First-principles data

PBE predicts that Cd₂Hg₂SeTe₃ (#8) has a bulk modulus B0 of 36 GPa.
LAK gives layered Li₂MnO₃ (#12) (+1.5% [100] uniaxial strain) (remark: not the ground state) a net magnetic moment μ of 0.50 Bohr magnetons per atom.
PBE predicts that GeSiN₂O (#8) ([010] axis strained by +3%, remaining dimensions unchanged) has a hole effective mass (harmonic mean over directions) of 2.232 m_e, a strain energy of 8.743 meV per atom and a uniaxial stress σ (positive in tension) of 7.395 GPa.
HSE03 gives hafnium silicate (HfSiO₄) (#5) (at the lattice parameters of TiSiO₄) a calculated lowest direct band-gap energy E_dir of 6.095 eV.
vdW-DF-cx predicts that SnGe6Pb (P3m1) has an electronic DOS in a window of about ±0.2 eV centered on the Fermi energy of 0.098 states/eV per atom.
RPBE gives Ge₃Si (#164) (-0.8% [0001] uniaxial strain) (remark: doubtful: the gap is so narrow that the bands may be crossed or inverted) a calculated lowest direct band-gap energy E_dir of 0.125 eV.
PBE predicts that Mn3AlGe (Pm-3m) (at 10 GPa) has an electronic DOS in a window of about ±0.2 eV centered on the Fermi energy of 0.756 states/eV per atom, a spin polarization near EF of -46.55 % and a maximum spin magnetic moment on a single atom of 2.811 μB.
PBEsol predicts that MgZrRuAl (#216) has an electronic DOS in a window of about ±0.2 eV centered on the Fermi energy of 0.743 states/eV per atom and a mean carrier speed at the Fermi energy of 3.389 10⁵ m/s.